First-principles data

With GGA-PBEsol, we obtain for a slab cut parallel to the (111) plane of Pd6Zn2B (~9 Å thick, indexed on the ordered crystal's axes, outermost Pd replaced by Pt) (remark: doubtful) a density of states within about 0.2 eV of the Fermi energy of 0.545 states/eV per atom. Calculations on the tetragonal InSn3Se4(110) surface in P4/mmm (5.9 Å thick layer) with GGA-PBEsol (remark: doubtful) yield a WF of 4.16 eV. With r²SCAN, we obtain for the orthorhombic Sc2InN3(001) surface in Pmmn (9.6 Å thick layer) an E_vac − E_CBM of 4.52 eV. With HSE, we obtain for the orthorhombic barium manganese tetrafluoride(010) surface in Cmc21 (7.5 Å thick layer) (remark: not the ground state) a highest spin magnetic moment among all atomic sites of 4.388 μB. Calculations on the tetragonal Rh2PdSn(100) surface in I4/mmm (4.1 Å thick layer) with mBEEF (remark: doubtful: it includes the strain energy of another functional's geometry) yield a surface formation energy of 1.64 J/m². With M05, we obtain for monoclinic ordered BaCu2Te0.75Se1.25 in Pm a calculated E_gap of 2.30 eV. With HISS+SOC, we obtain for the rhombohedral ScInSe2(11-20) surface in R3m (9.6 Å thick layer) an ionization potential (IP) of 5.15 eV. With GGA-PBEsol, we obtain for the tetragonal Nb2Ni(100) surface in I4/mcm (6.2 Å thick layer) a WF of 3.74 eV.